DFT results

Task: estimate the r2SCAN+rVV10 result for Na(110) on Ca-ended CaTiO3(010) (orthorhombic perovskite structure) (remark: this method failed a lab check: a work of adhesion's change between two substrates).
Answer: work of separation 0.56 J/m², work of adhesion (at most twice the metal's surface energy) 0.53 J/m² and contact angle 0 degrees

Q: What does HSE06+SOC give for CdTe/CdMgTe (Cd content 12.5%) on CdTe(001)?
A: The electron barrier from the first layer into the second is 0.810 eV, the hole barrier from the first layer into the second is 0.563 eV, the computed first layer's gap is 1.266 eV and the computed second layer's gap is 2.640 eV.

Q: What does DFT-HSE06 give for Zn substituting for Ga at the Ag(110)/GaAs(110) interface (2D concentration of 2.2×10¹⁴ atoms per cm²) (remark: an idealized interface; the same calculation in r2SCAN failed its lab check on Si and Ge)?
A: The energy relative to the main interface site (in place of Ga, in the interior of GaAs) is 0.84 eV, the energy relative to the main interface site (in place of Ga, in the second atomic layer of GaAs) is 0.26 eV and the energy relative to the main interface site (in place of Ga, in the first atomic layer of GaAs) is 0.00 eV.

Q: What does r2SCAN+rVV10 give for P4/nmm ZrSiS(001) on I4mm BaSrTi2O6(110) [perovskite (100)] (remark: this method failed a lab check: work of separation)?
A: The work of separation is 0.44 J/m².

Q: What does r2SCAN+rVV10 give for cubic C (100) on a pyrochlore La2Sn2O7 (100) substrate?
A: The shortest distance across is 1.24 Å.

Task: estimate the r2SCAN+rVV10 result for P63/mmc MnBi(10-10) on Pm-3m Ti3AlN(110).
Answer: work of separation 2.77 J/m², shortest distance across 2.83 Å and contact potential 0.94 eV

Task: estimate the DFT-r2SCAN result for WSi2 on an InAs (100) substrate.
Answer: interface energy 2.16 J/m²

Task: estimate the r2SCAN+rVV10 result for trigonal ZrTe2 (0001) on an orthorhombic AlInN2 (110) [wurtzite (10-10)] substrate.
Answer: shortest distance across 2.69 Å and interface dipole 0.10 eV

Task: estimate the r2SCAN+rVV10 with HSE06 band edges result for cubic K2Pt (111)/trigonal Rb2PtC2 (11-20).
Answer: valence offset (film less substrate) -0.21 eV and conduction offset (film less substrate) 0.13 eV

Q: What does r2SCAN+rVV10 give for rhombohedral PdCoO2 (0001) on a rhombohedral RbLaO2 (0001) substrate?
A: The shortest distance across is 2.75 Å and the interface dipole is 6.05 eV.

Task: estimate the a dielectric-dependent hybrid+SOC result for β-Al1.25In0.25Ga0.5O3/β-(Al0.75Ga0.25)2O3 on β-(Al0.75Ga0.25)2O3(001) (remark: this method failed a lab check: barrier for holes).
Answer: hole barrier from the first layer into the second 0.195 eV

Task: estimate the a dielectric-dependent hybrid+SOC result for SrZrO3/PbSnO3 on PbSnO3(001).
Answer: hole barrier from the first layer into the second -1.044 eV, computed first layer's gap 5.913 eV and computed second layer's gap 3.003 eV

Q: What does HSE06+SOC give for In0.25Al0.6875Ga0.0625P/GaAs on In0.25Al0.75P(110)?
A: The electron barrier from the first layer into the second is 0.178 eV, the hole barrier from the first layer into the second is -0.971 eV, the computed first layer's gap is 2.202 eV and the computed second layer's gap is 1.409 eV.

Task: estimate the r2SCAN with HSE06 band edges result for a largely disordered IrZr/a-HfO2 gate stack, interfacial oxygen 4.5 nm⁻² (remark: a learned potential made the glass; doubtful).
Answer: hole barrier 4.201 eV

Q: What does r2SCAN+rVV10 with HSE06 band edges give for F-43m ZnTe(110) on R-3m CuAlO2(01-12)?
A: The valence offset (film less substrate) is 0.99 eV and the conduction offset (film less substrate) is -0.48 eV.

Task: estimate the r2SCAN+rVV10 with HSE06 band edges result for the ZrO2 (001) (baddeleyite structure)–Pd (111) interface.
Answer: electron barrier 1.78 eV

Q: What does r2SCAN with HSE06 band edges give for crystalline ScZrC2 on amorphous ZrO2 with 7 O/nm² between them (remark: a learned potential made the glass; doubtful)?
A: The hole barrier is 3.324 eV.

Q: What does r2SCAN with HSE06 band edges give for a crystalline MoZr/a-HfO2 gate stack (remark: a learned potential made the glass; doubtful)?
A: The hole barrier is 4.285 eV.

Task: estimate the r2SCAN+rVV10 with HSE06 band edges result for ML MoSSe (S side down)/Ir (111) (remark: this method failed a lab check: a barrier's change between two contacts, against spectra).
Answer: electron barrier 0.726 eV and hole barrier 1.222 eV

Task: estimate the DFT-r2SCAN result for Al3W on amorphous HfO2 (remark: a learned potential made the glass; this method failed a lab check: effective work function on HfO₂).
Answer: effective work function 3.453 eV

Q: What does r2SCAN+rVV10 give for α-MoB (001) on a hexagonal CdSe (10-10) substrate (remark: this method failed a lab check: work of separation)?
A: The work of separation is 0.95 J/m².

Q: What does DFT-HSE06 give for Bi_Ge substitutional impurity at the NiGe(101)∥Ge(111) interface (2D concentration of 1.79×10¹⁴ atoms per cm²) (remark: a coarse k-mesh; an idealized interface; the same calculation in r2SCAN failed its lab check)?
A: The shift of the electron barrier (doped less clean) is 0.06 eV.

Q: What does r2SCAN+rVV10 give for the HfNCl bilayer?
A: The work of separation is 0.248 J/m², the shear stiffness is 11.3 GPa/nm and the gap between the layers' outermost nuclei is 3.024 Å.

Q: What does r2SCAN with HSE06 band edges give for WC on c-BN(001) (remark: this method failed its lab check)?
A: The electron barrier is 1.90 eV and the hole barrier is 3.88 eV.